Computed values

GaSb [F4̄3m], antimony recoil atom, primary knock-on atom with 4 bonds to Ga, given 13.1 eV of kinetic energy along [1 0.08 0.09], 55° from head-on with a bonded neighbor, aimed 1.6 Å wide of the Ga atom 4.8 Å ahead, one 144-atom simulation at 0 K; r2SCAN molecular dynamics; kinetic energy of the primary knock-on atom at 866.12 fs 0.08 eV; kinetic energy of the primary knock-on atom at 1293.57 fs 0.17 eV; kinetic energy of the primary knock-on atom at 1938.57 fs 0.04 eV
GaN [P63mc], recoiling Ga atom, wurtzite structure, bonded to 4 N, 192-atom cell at 0 K, kicked about 3° off [000-1], 69° from pointing at a bonded neighbour, on a line that passes 0.2 Å from the N atom 3.2 Å ahead, one trajectory after a recoil of 51.4 eV; r2SCAN molecular dynamics; kinetic energy of the primary knock-on atom at 57.84 fs 0.54 eV; kinetic energy of the primary knock-on atom at 87.29 fs 0.33 eV; kinetic energy of the primary knock-on atom at 129.34 fs 0.25 eV; kinetic energy of the primary knock-on atom at 194.68 fs 3.53 eV; kinetic energy of the primary knock-on atom at 289.07 fs 0.41 eV; kinetic energy of the primary knock-on atom at 434.8 fs 0.18 eV
Sb₂Te₃, antimony recoil atom, tetradymite, CN = 6 (Te), 140-atom cell, T = 0 K, r2SCAN+rVV10 cell parameters, knock-on direction ≈3° off [0001̄] and 49° off the line to a bonded neighbour, straight path missing the Sb atom 4.0 Å ahead by 2.3 Å, E_PKA = 5.76 eV, single trajectory; r2SCAN molecular dynamics; kinetic energy of the primary knock-on atom at 76.64 fs 0.97 eV; kinetic energy of the primary knock-on atom at 114.14 fs 0.23 eV; kinetic energy of the primary knock-on atom at 174.14 fs 0.07 eV; kinetic energy of the primary knock-on atom at 256.64 fs 0.03 eV; kinetic energy of the primary knock-on atom at 384.14 fs 0.01 eV; kinetic energy of the primary knock-on atom at 579.14 fs 0.07 eV
InGaZnO₄, oxygen recoil atom, layered, Ga/Zn-ordered structure, axes b < a < c, bonded to 3 In and 1 Zn, 182-atom cell at 0 K, kicked along [-0.12 -1 0.98], 48° from pointing at a bonded neighbour, on a line that passes 0.6 Å from the Ga atom 4.5 Å ahead, one trajectory after a recoil of 15.7 eV; r2SCAN molecular dynamics (remark: may be off, as a trajectory didn't conserve energy well); kinetic energy of the primary knock-on atom at 314.39 fs 0.16 eV; kinetic energy of the primary knock-on atom at 468.13 fs 0.13 eV
MgO [Fm3̄m], magnesium recoil atom, one 74 eV recoil event along [-1 -0.88 -0.23] in a 184-atom cell at 0 K, 6-fold coordinated by O, launched 42° from the vector to a bonded neighbour, initial line of flight passing 0.6 Å from the Mg atom 2.9 Å ahead; r2SCAN molecular dynamics; kinetic energy of the primary knock-on atom at 33.76 fs 1.09 eV; kinetic energy of the primary knock-on atom at 52.21 fs 0.93 eV; kinetic energy of the primary knock-on atom at 76.34 fs 1.13 eV; kinetic energy of the primary knock-on atom at 114.14 fs 0.65 eV; kinetic energy of the primary knock-on atom at 173.23 fs 0.43 eV; kinetic energy of the primary knock-on atom at 258.32 fs 0.16 eV
BN, boron recoil atom, h-BN structure, bonded to 3 N, 192-atom cell, 0 K, r2SCAN+rVV10 lattice parameters, PKA direction [-0.46 -0.54 1 -0.4] in four-index notation, 46° off-bond, 1.0 Å impact parameter on the N atom 1.0 Å ahead, individual trajectory, recoil energy 24.8 eV; r2SCAN molecular dynamics; kinetic energy of the primary knock-on atom at 23.2 fs 2.70 eV; kinetic energy of the primary knock-on atom at 35.21 fs 0.76 eV; kinetic energy of the primary knock-on atom at 51.33 fs 1.83 eV; kinetic energy of the primary knock-on atom at 77 fs 0.94 eV; kinetic energy of the primary knock-on atom at 116.49 fs 0.17 eV; kinetic energy of the primary knock-on atom at 173.3 fs 0.09 eV
InGaAs2, recoiling Ga atom, CuAu-ordered zinc blende structure, bonded to 4 As, 144-atom cell at 0 K, kicked along [-0.75 1 0.93], 65° from pointing at a bonded neighbour, on a line that passes 2.0 Å from the In atom 3.6 Å ahead, one trajectory after a recoil of 8.29 eV; r2SCAN molecular dynamics; kinetic energy of the primary knock-on atom at 653.15 fs 0.02 eV
Si₂N₂O, silicon recoil atom, sinoite structure, axes c < b < a, bonded to 3 N and 1 O, 200-atom cell at 0 K, recoil about 3° off [001] and 12° from pointing at a bonded neighbour, passing 0.2 Å from the Si atom 4.8 Å ahead, single trajectory at 22.6 eV; r2SCAN molecular dynamics; kinetic energy of the primary knock-on atom at 37 fs 0.80 eV; kinetic energy of the primary knock-on atom at 56.86 fs 0.65 eV; kinetic energy of the primary knock-on atom at 84.09 fs 0.01 eV; kinetic energy of the primary knock-on atom at 122.68 fs 0.16 eV; kinetic energy of the primary knock-on atom at 185.84 fs 0.18 eV
AlF₃, fluorine recoil atom, α-AlF₃ lattice, atom bound to 2 Al, 176-atom simulation cell, 0 K, knock-on along [-0.81 -0.19 1 0.1], 79° from the nearest bond direction, trajectory line passing 0.8 Å from the F atom 3.3 Å in front, single simulation with 35.7 eV given to the recoil; r2SCAN molecular dynamics; kinetic energy of the primary knock-on atom at 30.11 fs 0.71 eV; kinetic energy of the primary knock-on atom at 44.79 fs 0.10 eV; kinetic energy of the primary knock-on atom at 69.43 fs 0.34 eV; kinetic energy of the primary knock-on atom at 103.52 fs 0.55 eV; kinetic energy of the primary knock-on atom at 151.46 fs 0.18 eV; kinetic energy of the primary knock-on atom at 229.11 fs 0.35 eV